Calculated properties

- hexagonal V4C2SSe [P-6m2]: r²SCAN+SOC calculated band-gap energy 0.0 eV
- VCoSi [P-62m]: AM05 E_form -0.6 eV per atom
- tetragonal PdNiSn4 [P4/mmm], at 6 GPa: LDA V/N 20 Å³ per atom
- chalcopyrite zinc tin arsenide [I-42d], -1.6% uniaxial strain along [001]: PBEsol E_strain 1.099 meV per atom, uniaxial stress (+ tensile, − compressive) -0.892 GPa
- CoPt2 [Immm], on the lattice of RhPt2: HSE06 D(E) averaged from about 0.2 eV below to about 0.2 eV above E_F 0.377 states/eV per atom, spin polarization near the Fermi level -23.25 %, largest on-site spin moment 2.458 μ_B
- orthorhombic MgY2Cu [Cmmm]: WC D(E) averaged from about 0.4 eV below to about 0.4 eV above E_F 0.957 states/eV per atom
- tetragonal Ta2WV [P4/mmm]: PET-OMAD-S (machine-learned potential) polycrystalline shear modulus in the Voigt-Reuss-Hill approximation 37.72 GPa, E_Hill 106.3 GPa, elastic constant C11 249.3 GPa, elastic constant C12 167.8 GPa, elastic constant C13 167.3 GPa, elastic constant C33 254.5 GPa
- HgCd3S3Se [R3m]: Stillinger-Weber (force field) lowest ω_opt(Γ) (< 0 if imaginary) 47.32 cm^-1